Formula & Symmetry & Method & Result \\
\hline
FeCuGa(10-12) & P6$_{3}$/mmc, #194 & DFT (r2SCAN) & electron work function 4.62 eV \\
Ag$_{4}$RuO$_{5}$ & P-1, #2 & DFT (r2SCAN) & max. atomic moment 1.29 Bohr magnetons; magnetization 0.00 T; energy change from FM to the most stable non-FM ordering -42.6 meV per magnetic atom \\
Ga27As25N2 & P1 & DFT (r2SCAN) & net spin moment 0.00 Bohr magnetons per atom \\
TaMoCrC & P2$_{1}$/c, #14 & DFT (r2SCAN) & net spin moment 0.34 Bohr magnetons per atom \\